Calculated properties

Formula & Space group & Case & Theory & Remark & Result \\
\hline
CuInO2 & P3m1 & (11-20) surface, 8.6 Å film & DFT-PBEsol & - & average distance from each atom to its closest neighbor 1.975 Å; extent of the slab's atomic coordinates along the surface normal 7.293 Å; minimum distance between any two atoms 1.824 Å \\
Al1 Cu1 & P-6m2 & (11-20)-oriented surface, film 9.7 angstroms in thickness & DFT-PBEsol & - & average distance from each atom to its closest neighbor 2.481 Å; extent of the slab's atomic coordinates along the surface normal 8.349 Å; minimum distance between any two atoms 2.439 Å \\
In1 Mg1 & P4/mmm & (110)-oriented surface, film 4.6 angstroms in thickness & DFT-PBEsol & - & average distance from each atom to its closest neighbor 3.139 Å; extent of the slab's atomic coordinates along the surface normal 2.262 Å; minimum distance between any two atoms 3.139 Å \\
SrCo2As2 & I4/mmm & (101) surface, 3.8 Å film & DFT-PBE & - & average distance from each atom to its closest neighbor 2.450 Å; extent of the slab's atomic coordinates along the surface normal 2.802 Å; minimum distance between any two atoms 2.284 Å \\
BiSb3Te6 & Cm & (010) surface, 8.5 Å film & DFT-PBEsol & - & average distance from each atom to its closest neighbor 2.837 Å; extent of the slab's atomic coordinates along the surface normal 7.435 Å; minimum distance between any two atoms 2.788 Å \\
alpha-lithium gallium oxide & - & (11-20)-oriented surface, film 4.3 angstroms in thickness & DFT (LDA) & - & average distance from each atom to its closest neighbor 1.871 Å; extent of the slab's atomic coordinates along the surface normal 2.844 Å; minimum distance between any two atoms 1.791 Å \\
iron & Fm-3m & (111)-oriented surface, film 15.7 angstroms in thickness & DFT-PBEsol & doubtful & average distance from each atom to its closest neighbor 2.371 Å; extent of the slab's atomic coordinates along the surface normal 13.63 Å; minimum distance between any two atoms 2.341 Å \\
Al1 In1 O3 & C2/m & (001)-oriented surface, film 11.7 angstroms in thickness & DFT-PBE & - & average distance from each atom to its closest neighbor 1.852 Å; extent of the slab's atomic coordinates along the surface normal 10.67 Å; minimum distance between any two atoms 1.761 Å \\
N3 Nb1 Ti2 & P-3m1 & (10-10)-oriented surface, film 10.4 angstroms in thickness & DFT-PBEsol & - & average distance from each atom to its closest neighbor 2.022 Å; extent of the slab's atomic coordinates along the surface normal 9.356 Å; minimum distance between any two atoms 1.893 Å \\
Hf1 N2 W1 & P-6m2 & (11-20)-oriented surface, film 8.8 angstroms in thickness & DFT-PBE & - & average distance from each atom to its closest neighbor 2.129 Å; extent of the slab's atomic coordinates along the surface normal 7.552 Å; minimum distance between any two atoms 2.018 Å \\
Pt4 S1 Se4 Te3 & - & ultrathin sheet & DFT-PBEsol & - & average distance from each atom to its closest neighbor 2.504 Å; separation of the outermost nuclei along the surface normal 2.773 Å; lattice constant a 7.547 Å; mean bond length at the S site for 3-fold coordination 2.385 Å; mean bond length at the Te site for 3-fold coordination 2.629 Å \\
Al2 Cu1 Ir1 & Cmme & (110)-oriented surface, film 4.3 angstroms in thickness & DFT-PBE & - & average distance from each atom to its closest neighbor 2.513 Å; extent of the slab's atomic coordinates along the surface normal 2.364 Å; minimum distance between any two atoms 2.493 Å \\
1T-HfS2 & P-3m1 & sheet, 4 layers & r2SCAN+D3(BJ) & - & average distance from each atom to its closest neighbor 2.535 Å; separation of the outermost nuclei along the surface normal 20.55 Å; mean interlayer d-spacing 5.894 Å \\
Bi4 S1 Se1 Te4 & C2/m & ultrathin sheet, number of layers: 1 & PBE+D3(BJ) & - & average distance from each atom to its closest neighbor 3.028 Å; separation of the outermost nuclei along the surface normal 7.258 Å; lattice constant a 4.247 Å; b 7.357 Å \\
Ga5 In1 Te6 & Cm & ultrathin sheet, 2-layer & r2SCAN+D3(BJ) & - & average distance from each atom to its closest neighbor 2.576 Å; separation of the outermost nuclei along the surface normal 13.32 Å; mean interlayer d-spacing 7.749 Å \\
gallium antimonide & - & slab cut parallel to the (110) plane, t ≈ 9 Å, outermost Sb atoms replaced with As & DFT-PBE & - & average distance from each atom to its closest neighbor 2.563 Å; separation of the outermost nuclei along the surface normal 6.668 Å; nearest-neighbor distance between a substituted site and the rest of the film 2.503 Å \\